First-principles data

Formula	Space group	Theory	Mean atomic volume [Å^3/atom]
monoclinic NbMoS2Se2	Pm	GFN1-xTB (tight binding)	17.8